Ni2 Pd1 Si4 (R-3m, no. 166) was studied in RPA@r2SCAN, where its ΔH$_f$ equals -0.32 eV/atom.
Within optB88-vdW, C1 Ge5 (Fmmm, no. 69) (remark: doubtful: it includes the strain energy of another functional's geometry) is found to have a ΔH$_f$ of 0.59 eV/atom.
Within vdW-DF2, Ba2 Co1 Cu1 N2 (Pmmm, no. 47) (remark: doubtful: it includes the strain energy of another functional's geometry) is found to have a ΔH$_f$ of -0.47 eV/atom.
Nb2 S1 Se9 Sn3 (P3m1, no. 156) was studied in r2SCAN+rVV10, where its ΔH$_f$ equals -0.62 eV/atom.
Within TM, Rh3 Ta1 (P6$_3$/mmc, no. 194) (remark: doubtful: it includes the strain energy of another functional's geometry) is found to have a ΔH$_f$ of -0.58 eV/atom.
Hf1 S2 Se2 Sn1 (P-3m1, no. 164) was studied in DFT (LDA) (remark: doubtful: it includes the strain energy of another functional's geometry), where its ΔH$_f$ equals -0.95 eV/atom.
Al3 Mg1 Sr1 (I-4m2, no. 119) was studied in DFT-HSE06, where its ΔH$_f$ equals -0.22 eV/atom.
Within LAK, Cs3 Os1 S4 (I4/mmm, no. 139) (remark: doubtful: it includes the strain energy of another functional's geometry) is found to have a ΔH$_f$ of -0.80 eV/atom.
Within DFT-r2SCAN, Co5 Ni1 Si6 (C2/m, no. 12) (remark: doubtful: it includes the strain energy of another functional's geometry) is found to have a ΔH$_f$ of -0.32 eV/atom.
Within DFT-HSE06, Ba2 Bi2 F2 Ir1 Rh1 (P-4m2, no. 115) (remark: doubtful: it includes the strain energy of another functional's geometry) is found to have a ΔH$_f$ of -1.79 eV/atom.
CuGa2AlO5 (P3m1) was studied in rev-vdW-DF2, where its ΔH$_f$ equals -1.83 eV/atom.
Mo1 Nb1 Se6 Ti1 (P3m1, no. 156) was studied in rVV10, where its ΔH$_f$ equals -0.77 eV/atom.
Within DFT-r2SCAN, Co1 Fe3 Mn2 Pt2 (Pmm2, no. 25) (remark: doubtful: it relaxed to a cell whose proportions differ from the given one's by over 8%) is found to have a ΔH$_f$ of -0.29 eV/atom.
HfCuSn (Pnma) was studied in DFT-PBEsol, where its ΔH$_f$ equals -0.33 eV/atom.
Within PET-OMAD-S (machine-learned potential), C1 Mo2 Sn1 (R3m, no. 160) is found to have a ΔH$_f$ of -0.04 eV/atom.
Within DFT-r2SCAN, Al3 Sc5 (P4/mmm, no. 123) (remark: doubtful: it includes the strain energy of another functional's geometry) is found to have a ΔH$_f$ of -0.37 eV/atom.